DFT-PBEsol predicts that a (11-20) slab of BAlN₂ (approximately 9 Å thick, indexed in the unit cell of the ordered structure) has a calculated bandgap energy of 2.72 eV.
DFT-PBE gives fluorite-type chromium dihydride (remark: not the ground state) a mean density of states in a window of roughly ±0.4 eV centred on EF of 0.612 states/eV per atom, a DOS spin polarization near EF of 23.38 % and a maximum local spin moment of 0.968 Bohr magnetons.
DFT-r2SCAN predicts that Ti substituting for Mn in Heusler Co2MnGa (Fm-3m) (1 in 8) has a mean density of states in a window of roughly ±0.4 eV centred on EF of 0.606 states/eV per atom, a DOS spin polarization near EF of 17.93 %, a net magnetic moment of the simulation cell (spin only) of 31.82 Bohr magnetons and a maximum local spin moment of 3.020 Bohr magnetons.
PBE+D3 predicts that a 2D slab of ordered SnS₁.₇₅Se₀.₂₅ (Cm) (2-layer stack) (remark: doubtful) has a VBM depth below vacuum of 6.55 eV.
DFT-PBE gives neutral sulfur on the selenium site (S_{Se}) in a sheet of ordered GaSe₀.₅S₀.₅ (48-atom simulation cell) a z_max − z_min of the atomic positions of 3.452 angstrom, an average nearest-neighbor outward relaxation at the defect site of 0.013 angstrom and a maximum change in position of a host atom of 0.070 angstrom.
WC gives the (10-10) surface of HfN (P63/mmc) (5.4 Å film) a mean density of states in a window of roughly ±0.2 eV centred on EF of 0.333 states/eV per atom.
PBE+D3 predicts that Sb₂Se₂Te (R3m) has a calculated lowest direct bandgap of 0.353 eV.
DFT-PBE gives P substituting for S (next to 1 Pd and 3 Pt) in PdPtS2 (Pmmm) (16.7% P) a lattice constant a of 3.505 angstrom, a b lattice parameter of 6.239 angstrom, a cell length c of 10.50 angstrom, a ⟨dNN⟩ (dopant site, 4-fold coordination) of 2.308 angstrom and a relative variation of the volume per atom of 0.028 %.
DFT-r2SCAN gives GeSiS₃O (P1) an E_f of -0.99 eV/atom.
SevenNet-0 (machine-learned potential) gives NaLiTaNbO₆ (R3) a mean atomic volume of 11.8 A^3/atom.
DFT-PBE predicts that the (110) facet of Ag (silver) (Fm-3m) (5.7 Å thick film) has a surface formation energy of 0.89 J/m^2. In experiments on Ag (Fm-3m), the mean surface energy is 1.14 J/m².
MACE-MPA-0 (machine-learned potential) gives the lanthanum yttrium niobium oxide LaYNb₂O₈ (C2) a mean atomic volume of 13.6 A^3/atom.
DFT-PBE predicts that the (010) facet of GeSi₂N₄ (P2₁/m) (4.5 Å thick film) has a surface formation energy of 2.51 J/m^2.
DFT-PBEsol predicts that Al₄GeO₈ (C2/m) has a mean atomic volume of 10.0 A^3/atom.
DFT-r2SCAN predicts that the tantalum tungsten nitride TaW₂N₃ (R32) has a mean density of states in a window of roughly ±0.4 eV centred on EF of 0.447 states/eV per atom.
DFT-PBE predicts that SnGe (R-3m) has a mean atomic volume of 30.1 A^3/atom.
r2SCAN+rVV10+SOC gives neutral germanium on the titanium site (Ge_{Ti}) in TiVGe₂Si₂ (F222) (36-atom host supercell, chemical potentials taken from the elemental phases) (remark: doubtful: it includes the strain energy of another functional's geometry) an E_f of 5.25 eV.
MACE-MPA-0+D3(BJ) (machine-learned potential) gives a neutral antimony vacancy (V_{Sb}) (next to 3 Se and 3 Te) in BiSbSeTe₂ (Cm) (30-atom host supercell, chemical potentials taken from the elemental phases) an E_f of 1.23 eV.
DFT-r2SCAN gives a niobium dopant on a hafnium site (Nb_{Hf}) in D023 hafnium trialuminide (dopant: Nb, 25%) a lattice constant a of 3.949 angstrom, a cell length c of 16.96 angstrom, a ⟨dNN⟩ (dopant site, 12-fold coordination) of 2.852 angstrom and a relative variation of the volume per atom of -1.783 %.
DFT-PBE gives a neutral O interstitial in InAl2N3 (P3m1) (36-atom cell) a calculated widest band gap in the vicinity of the Fermi level of 0.811 eV and a calculated E_gap (HOMO-LUMO) of 0.811 eV.
PBE+D3(BJ) gives a bismuth dopant on a sulfur site (Bi_{S}) in MoSSe (P6₃mc) (1/8 substitution) a lattice constant a of 3.223 angstrom, a cell length c of 12.77 angstrom, a ⟨dNN⟩ (dopant site, 3-fold coordination) of 2.848 angstrom and a relative variation of the volume per atom of 3.851 %.
PET-OMat-S (machine-learned potential) predicts that the (111) surface of L12 MnPt3 (Pm-3m) (6.7 Å film) has a surface formation energy of 1.61 J/m^2.
DFT-PBEsol predicts that the (110) surface of Mo (Im-3m) (11.1 Å film) has an average nearest-neighbor distance ⟨dNN⟩ of 2.636 angstrom, a film thickness t from the outermost nuclear positions of 8.651 angstrom and a shortest interatomic distance d_min of 2.618 angstrom.
DFT-PBE predicts that Cu₂Sb (dicopper antimonide) (P4/nmm) has an E_f of 0.01 eV/atom. As measured, it has a formation enthalpy of -0.0435 eV/atom (γ).